Zn-doped tetragonal (P42/nmc) ZrO2 with Zn on 9.38% of cation sites and compensating vacancies on 4.69% of O sites, zero external stress, random alloy modelled by one Zr29Zn3O61 SQS | HSE06 on r2SCAN+rVV10 geometries (remark: not checked against measurements; the tetragonal cell is distorted, and is tetragonal only on average) | calculated band-gap energy (counting any defect levels): 5.18 eV
polar orthorhombic (Pca21) HfO2, (001) film at -1% biaxial strain, uniform polarization reversal with the polar and spacer layers swapping roles | HSE06 on r2SCAN+rVV10 geometries | calculated band-gap energy (at the transition state): 6.43 eV
antipolar orthorhombic (Pbca) HfO2 with Al on 6.25% of the cation sites and compensating vacancies on 1.56% of the O sites, clamped to the polar phase's (111) plane at +2% biaxial strain, in its own lowest orientation, one quasi-random Hf30Al2O63 cell | LDA (remark: not checked against measurements) | calculated band-gap energy (counting any defect levels): 3.91 eV
orthorhombic BaCeO3 in Pnma | HSE06 on r2SCAN+rVV10 geometries | calculated band-gap energy: 4.12 eV; vs measured: band gap = 3.2 eV (perovskite)
Pca2₁ Hf0.5Zr0.5O2 with 6.25% Ga on cation sites, compensated by vacancies on 1.56% of O sites, epitaxial constraint: polar phase (111), biaxial strain +3%, orientation of lowest energy for this phase, 1 SQS, Hf15Zr15Ga2O63 | HSE06 on r2SCAN+rVV10 geometries (remark: not checked against measurements; the best-oriented polar phase is strongly distorted) | calculated band-gap energy (counting any defect levels): 5.17 eV
zinc- and molybdenum-codoped wurtzite AlN, with 37.5% and 12.5% of cation sites occupied, respectively, zero external stress, random alloy modelled by one Al24Zn18Mo6N48 SQS | r2SCAN+rVV10 (remark: the same calculation in HSE06 missed its lab check; only r2SCAN+rVV10 found the lowest electronic state; an electronic state is unsure) | calculated band-gap energy (counting any defect levels): 0.00 eV
gallium-doped AlN, hexagonal BN-like polymorph with planarity enforced, 83.3% cation-site doping, zero external stress, random alloy modelled by one Ga40Al8N48 SQS | PBEsol (remark: the same calculation in HSE06 missed its lab check) | calculated band-gap energy (counting any defect levels): 1.66 eV
Sr3Hf2O7 in the Ruddlesden-Popper structure, coherently strained (001) film, biaxial ε_∥ = -2%, C2/c symmetry | DD-PBE0 on r2SCAN+rVV10 geometries (remark: not checked against measurements) | calculated band-gap energy: 6.51 eV
cubic rocksalt (B1) AlN with calcium and zirconium substituting 12.5% and 12.5% of the cations, respectively, zero external stress, random alloy modelled by one Al36Ca6Zr6N48 SQS | HSE06 on r2SCAN+rVV10 geometries (remark: this method missed its lab check) | calculated band-gap energy (counting any defect levels): 2.56 eV
hexagonal wurtzite AlN containing indium on 8.33% of cation sites, arranged as whole columns along [0001], Al44In4N48 cell at its equilibrium lattice parameters | HSE06 (remark: this method missed its lab check) | calculated band-gap energy (counting any defect levels): 4.90 eV
(010) 180° domain wall in orthorhombic Pca21 ZrO2, with the tetragonal pattern reversed and the polar layers in register, which is locally Pbca, strained across the polar axis by 0% along a and +3% along b | HSE06 on r2SCAN+rVV10 geometries (remark: not checked against measurements) | calculated band-gap energy (of a single domain, on the supercell's k-mesh): 5.44 eV | calculated band-gap energy (with the walls, on the supercell's k-mesh): 5.31 eV | upward shift of the valence band top from its single-domain position: -0.01 eV | conduction band minimum relative to that of a single domain: -0.13 eV
strontium- and germanium-codoped wurtzite AlN, with 12.5% and 12.5% of cation sites occupied, respectively, zero external stress, random alloy modelled by one Al36Sr6Ge6N48 SQS | r2SCAN+rVV10 (remark: the same calculation in HSE06 missed its lab check) | calculated band-gap energy (counting any defect levels): 1.72 eV
cubic zinc-blende Al0.75Sc0.25N with Ge substituted on 12.5% of the cation sites and 4.17% of the cation sites left vacant for charge compensation, zero external stress, random alloy modelled by one Al28Sc12Ge6N48 SQS | LDA (remark: the same calculation in HSE06 missed its lab check) | calculated band-gap energy (counting any defect levels): 1.72 eV
antipolar orthorhombic (Pbca) HfO2 with La on 12.5% of the cation sites and compensating vacancies on 3.12% of the O sites, stress-free, one quasi-random Hf28La4O62 cell | r2SCAN (remark: not checked against measurements) | calculated band-gap energy (counting any defect levels): 4.39 eV
Gd/Ta co-substituted Pca2₁ Hf0.5Zr0.5O2 (Gd on 6.25% of cation sites, Ta on 6.25% of cation sites), zero external stress, one special quasi-random Hf14Zr14Gd2Ta2O64 cell, domain-wall-free switching with interchange of the spacer and polar layers | HSE06 on r2SCAN+rVV10 geometries (remark: another path to the same state is lower; 4f levels left out) | calculated band-gap energy (at the transition state): 5.79 eV
rock salt Al0.83Sc0.17N with Gd on 12.5% of the cation sites, stress-free, one quasi-random Al34Sc8Gd6N48 cell | HSE06 on r2SCAN+rVV10 geometries (remark: this method missed its lab check; 4f levels left out) | calculated band-gap energy (counting any defect levels): 2.28 eV
rutile TiO2 with 1 La for Ti and 1 interstitial H in 16 formula units, lowest arrangement found, stress-free, space group P1 | DD-PBE0 on r2SCAN+rVV10 geometries (remark: not checked against measurements; the rutile cell is partly reconstructed; the rutile cell can't hold a distortion that may lower it) | calculated band-gap energy: 3.20 eV
Al-doped tetragonal (P42/nmc) Hf0.5Zr0.5O2 with Al on 6.25% of cation sites and compensating vacancies on 1.56% of O sites, epitaxial constraint: polar phase (111), biaxial strain +3%, orientation of lowest energy for this phase, 1 SQS, Hf15Zr15Al2O63 | LDA (remark: not checked against measurements; the tetragonal cell is distorted, and is tetragonal only on average) | calculated band-gap energy (counting any defect levels): 4.02 eV
Al/Ta co-substituted rutile TiO2 (1 Al and 1 Ta per 8 f.u., each replacing one Ti), (110) film commensurately strained to a SnO2 substrate, minimum-energy configuration among those examined, Cm symmetry | DD-PBE0 on r2SCAN+rVV10 geometries (remark: not checked against measurements; functionals give different space groups; for one orientation of the dopants) | calculated band-gap energy: 3.46 eV
monoclinic (P21/c) Hf0.5Zr0.5O2 with Gd on 3.12% of the cation sites and F on 1.56% of the anion sites, stress-free, one quasi-random Zr16Hf15GdO63F cell | LDA (remark: not checked against measurements; 4f levels left out) | calculated band-gap energy (counting any defect levels): 3.75 eV
ZB GaN containing 16.7% beryllium and 16.7% tin (cation basis), zero external stress, random alloy modelled by one Ga32Be8Sn8N48 SQS | HSE06 on r2SCAN+rVV10 geometries (remark: this method missed its lab check) | calculated band-gap energy (counting any defect levels): 2.52 eV
rutile-phase TiO2 with 1 beryllium substituted for titanium and 1 interstitial beryllium for every 16 formula units, energetically most favorable arrangement found, stress-free cell (C2/m) | HSE06 on r2SCAN+rVV10 geometries (remark: not checked against measurements; the rutile cell is partly reconstructed; the rutile cell can't hold a distortion that may lower it) | calculated band-gap energy: 3.49 eV
cubic rocksalt (B1) GaN with zinc and titanium substituting 16.7% and 16.7% of the cations, respectively, zero external stress, random alloy modelled by one Ga32Zn8Ti8N48 SQS | HSE06 on r2SCAN+rVV10 geometries (remark: this method missed its lab check) | calculated band-gap energy (counting any defect levels): 2.21 eV
rutile TiO2 with 4 In for Ti and 4 Ta for Ti in 8 formula units, lowest arrangement found, stress-free, space group P-421m | HSE06 on r2SCAN+rVV10 geometries (remark: not checked against measurements) | calculated band-gap energy: 4.23 eV